Crystal & Symmetry & Case & Functional & Remark & Result \\
\hline
Ti$_{2}$SiGe & Pm & - & r2SCAN+SOC & doubtful: it includes the strain energy of another functional's geometry & ΔH$_{mix}$ relative to TiSi (Cmcm) and TiGe (Cmcm) 12.72 meV per atom \\
SrMg6Al2 & P4/mmm & - & DFT (PBEsol) & - & density of electronic states g(E) within roughly 0.2 eV on either side of the Fermi level 0.390 states/eV per atom; arithmetic mean of the Voigt and Reuss shear moduli 21.34 GPa; Young's modulus (Voigt–Reuss–Hill average) 54.22 GPa; second-order elastic constant C$_{11}$ 65.00 GPa; second-order elastic constant C$_{12}$ 19.45 GPa; second-order elastic constant C$_{13}$ 34.02 GPa \\
VFeCoIn & F$\bar{4}$3m & - & DFT (PBEsol) & not the ground state & magnetic moment per atom 0.3 μ_B/atom \\
Na$_{2}$Li$_{2}$SnO$_{4}$ & C2/m & - & r2SCAN meta-GGA & - & formation energy from the elements -1.9 eV/atom \\
Ta$_{2}$HfSiC$_{4}$ & P3m1 & - & HSE06 hybrid DFT & - & calculated energy gap 0.0 eV \\
CaBi & P63/mmc & - & HSE06 hybrid DFT & - & V/N 35 A^3/atom \\
In4P2NSb & P3m1 & - & r2SCAN meta-GGA & - & D$_{calc}$ 5.433 g/cm³; average nearest-neighbor distance ⟨d$_{NN}$⟩ 2.443 Å; lattice parameter a 4.106 Å; unit-cell edge length c 13.76 Å; ⟨d⟩ from the N site to its 4 NNs 2.354 Å \\
Cd$_{2}$Zn$_{5}$S$_{5}$Te$_{2}$ & R3m & - & HSE06 hybrid DFT & - & V/N 24 A^3/atom \\
TaMoInC & P$\bar{6}$m2 & - & PET-MAD-S 1.6 (machine-learned potential) & - & second-order elastic constant C$_{44}$ 80.55 GPa; Poisson's ratio (Hill) 0.306; polycrystalline longitudinal elastic wave velocity v$_{l}$ 4.739 km s⁻¹; transverse acoustic velocity v$_{T}$ in polycrystalline form 2.507 km s⁻¹; Debye temperature from elastic constants 336.9 K \\
GaAlN$_{2}$ & R3m & -1% isotropic strain within the (0001) plane & r2SCAN meta-GGA & - & lowest zone-center optical phonon frequency (negative if imaginary) 182.1 cm⁻¹; direction-averaged lattice contribution to the thermal conductivity at 300 K 169.2 W/m-K; lattice thermal conductivity perpendicular to the c axis at 300 K 190.8 W/m-K; c-axis lattice thermal conductivity at 300 K 126.1 W/m-K; isotropic average of the lattice thermal conductivity tensor at 300 K in the absence of isotopic disorder 186.4 W/m-K \\
SrVF$_{6}$ & R$\bar{3}$m & +2% isotropic strain within the (11$\bar{2}$0) plane & HSE06 hybrid DFT & - & magnetic moment per atom 0.1 μ_B/atom \\
BaSrAgBi & F$\bar{4}$3m & at 4 GPa & GAM & - & lowest zone-center optical phonon frequency (negative if imaginary) 71.74 cm⁻¹ \\